First-principles data

Within DFT-r2SCAN, a Zn atom (bonded to 4 O; to 5 O without the defect; 2.49 Å from the defect) at an O vacancy holding two H (charge +2; as one H on metal and a hydroxyl; the missing O was bonded to 1 In, 1 Ga and 2 Zn; nearest metals Ga at 1.9 Å, Zn at 2.1 Å, Zn at 2.5 Å, In at 2.6 Å and Ga at 3.5 Å) in amorphous InGaZnO4 generated with a cooling rate of 3 K/ps (remark: such values missed their lab check; a learned potential made the glass; includes a lasting rearrangement of the glass) is found to have a ⁶⁷Zn quadrupolar coupling constant C_Q of 25.9 MHz and an EFG asymmetry parameter η of 0.87.